## Cl8 H2 Rb1 Ru1 in P-1, triclinic
r2SCAN+rVV10 shifted to the HSE06 gap results
optical absorption coefficient for vertical transitions at a wavelength of 589 nm: 12 per μm

## intermetallic Ba2Sr7Ca2 in C2/m, monoclinic
r2SCAN meta-GGA results
plasma energy: 0.81 eV
Fermi velocity v_F (rms): 1.60 ×10⁵ m/s
ρ_0λ product: 131 ×10⁻¹⁶ Ω m²
minimum unscreened plasma frequency: 0.51 eV
largest intraband plasma frequency: 1.04 eV
electrical resistivity times electron mean free path (ρ·λ) for transport along the best axis: 86.7 ×10⁻¹⁶ Ω m²

## intermetallic La2Pd3PtGa2 in P3m1, trigonal
r2SCAN meta-GGA results
electric field gradient V_zz at Pt: 20.7 ×10²¹ V/m²
electric field gradient asymmetry η at the platinum nucleus: 0.00

## scandium magnesium iridium germanide Sc3Mg3IrGe2 in P-62m, hexagonal
r2SCAN meta-GGA results
electric field gradient V_zz at Ir: 14.3 ×10²¹ V/m²
electric field gradient asymmetry η at the iridium nucleus: 0.00
Ir quadrupolar coupling constant C_Q (absolute value): 282 MHz
maximum iridium nuclear quadrupole resonance (NQR) frequency: 141 MHz

## W0.64Mo0.36 glass
r2SCAN meta-GGA results
remark: a learned potential made the glass
Young modulus: 171.078 GPa

## Ca2InOsO6 in P21/c, 189Os Mössbauer spectrum
r2SCAN meta-GGA results
Os quadrupole coupling constant: -1.76 mm/s
electric field gradient V_zz at Os: -2.46 ×10²¹ V/m²

## intermetallic SrAuIn4 in Cmcm, orthorhombic, 197Au Mössbauer spectrum
r2SCAN meta-GGA results
Au quadrupole splitting: 0.30 mm/s
electric field gradient V_zz at Au: 2.68 ×10²¹ V/m²
electric field gradient asymmetry η at the gold nucleus: 0.49

## intermetallic La2Au6Ga in P-3m1, trigonal, 197Au Mössbauer spectrum
r2SCAN meta-GGA results
Au quadrupole splitting: -1.02 mm/s
electric field gradient V_zz at Au: -9.08 ×10²¹ V/m²
electric field gradient asymmetry η at the gold nucleus: 0.59

## sodium chromium hydride Na2CrH5 in Pnma, orthorhombic
r2SCAN meta-GGA results
spin-wave velocity along the slowest direction: 3.6 km s⁻¹

## Eu2CdAs2 in Cmc21
r2SCAN+U results
Curie–Weiss temperature: 4.3 K

## intermetallic HfMnRh6 in P4/mmm, tetragonal
r2SCAN + SOC results
magnetocrystalline anisotropy energy per unit volume: -0.41 MJ/m³
magnetic anisotropy energy (MAE): -0.29 meV per magnetic atom

## intermetallic Mg5AuIn2 in Pbam, orthorhombic, 197Au Mössbauer spectrum
r2SCAN meta-GGA results
Au quadrupole splitting: 0.92 mm/s
electric field gradient V_zz at Au: 8.28 ×10²¹ V/m²
electric field gradient asymmetry η at the gold nucleus: 0.56